Computed values

Q: What does r2SCAN give for a Ga atom (bonded to 4 O; 2.88 Å from the defect) at an O vacancy holding one H (charge +1; as H on metal; the missing O was bonded to 2 In and 1 Ga; nearest metals In at 2.1 Å, In at 2.2 Å, Ga at 2.9 Å, Zn at 3.8 Å and Zn at 4.1 Å) in low-density amorphous InGaZnO4 (5.53 g/cm³) (remark: not checked against measurements; a learned potential made the glass; without the cell's charged background, about 0.2 eV higher per unit of positive charge; with the core hole its sign may differ)?
A: The Ga 1s binding energy shift without final-state effects, relative to the Ga average in the defect-free film is 0.10 eV and the initial-state gallium 1s core-electron binding energy minus that of the same atom without the defect is -0.11 eV.

Q: What does r2SCAN give for a Ga atom (bonded to 4 O; 3.86 Å from the defect) at an O vacancy holding one H (charge -1; as H on metal; the missing O was bonded to 3 In and 1 Zn; nearest metals Zn at 1.9 Å, In at 2.2 Å, In at 2.2 Å, In at 2.8 Å and Zn at 3.5 Å) in amorphous In-Ga-Zn oxide (In:Ga:Zn = 2:1:1) (remark: not checked against measurements; a learned potential made the glass; it may ionize in a larger cell; metals trap two of the electrons, and in HSE06 such forms are almost never as stable as charge +1; without the cell's charged background, about 0.2 eV higher per unit of positive charge; with the core hole its sign may differ)?
A: The Ga 1s binding energy shift without final-state effects, relative to the Ga average in the defect-free film is -0.17 eV and the initial-state gallium 1s core-electron binding energy minus that of the same atom without the defect is -0.24 eV.

Q: What does r2SCAN give for a Ga atom (bonded to 4 O; 3.04 Å from the defect) at interstitial H (charge +1; as a hydroxyl; nearest metals In at 2.6 Å, Ga at 2.8 Å, In at 2.8 Å, Ga at 3.0 Å and Ga at 3.0 Å) in amorphous In-Ga mixed oxide with a molar In-to-Ga ratio of 1:1 (remark: not checked against measurements; a learned potential made the glass; without the cell's charged background, about 0.2 eV higher per unit of positive charge; with the core hole its sign may differ)?
A: The Ga 1s binding energy shift without final-state effects, relative to the Ga average in the defect-free film is -0.03 eV and the initial-state gallium 1s core-electron binding energy minus that of the same atom without the defect is 0.02 eV.

Q: What does r2SCAN give for a Ga atom (bonded to 4 O; 3.31 Å from the defect) at interstitial H (charge -1; as H on metal; nearest metals Ga at 1.6 Å, Ga at 2.5 Å, Ga at 2.8 Å, Ga at 3.0 Å and Ga at 3.3 Å) in amorphous Ga-Zn mixed oxide with a molar Ga-to-Zn ratio of 5:1 (remark: not checked against measurements; a learned potential made the glass; usually not the lowest form at this charge; without the cell's charged background, about 0.2 eV higher per unit of positive charge; with the core hole its sign may differ)?
A: The Ga 1s binding energy shift without final-state effects, relative to the Ga average in the defect-free film is -0.54 eV and the initial-state gallium 1s core-electron binding energy minus that of the same atom without the defect is -0.16 eV.